Computed values

## film of R-3m PtCoO2 (01-12) on P6_3/mmc Mg (0001)
r2SCAN+rVV10 results
work of separation: 2.58 J m⁻²
minimum atom–atom distance between film and substrate: 2.02 Å
Φ(PtCoO2) − Φ(Mg): 1.21 eV

## film of Fm-3m Na2O (111) on Fm-3m CaF2 (111)
r2SCAN+rVV10 results
work of separation: 0.676 J m⁻²
minimum atom–atom distance between film and substrate: 2.55 Å
dipole potential step across the interface: -1.65 eV

## film of Immm Ti3B4 (001) on F-43m CdSe (110), coincidence cell 2
r2SCAN+rVV10 results
remark: this method failed a lab check: work of separation
work of separation: 1.70 J m⁻²

## P4_12_12 TeO2 (110)/R-3m NaYS2 (0001)
r2SCAN+rVV10 with HSE06 band edges results
hole barrier from TeO2 into NaYS2: -0.929 eV
electron barrier from NaYS2 into TeO2: 0.0153 eV

## film of P6_3/mmc Zr2InN (10-10) on I-42d CuInS2 (101)
r2SCAN+rVV10 results
minimum atom–atom distance between film and substrate: 2.54 Å
dipole potential step across the interface: -1.42 eV

## FeGe on top of Ge (110)
r2SCAN with HSE06 band edges results
n-SBH: 0.527 eV
p-SBH: 0.126 eV

## Hf3V on amorphous ZrO2
DFT-r2SCAN results
remark: a learned potential made the glass
vacuum WF of the gate electrode with the dielectric removed: 3.59 eV
work of separation with slabs frozen at the interface geometry: 4.67 J m⁻²

## film of C2/c BiO2 (001) on C2/c BiVO4 (110), coincidence cell 2
r2SCAN+rVV10 results
work of separation: 0.881 J m⁻²
minimum atom–atom distance between film and substrate: 2.13 Å
dipole potential step across the interface: 0.724 eV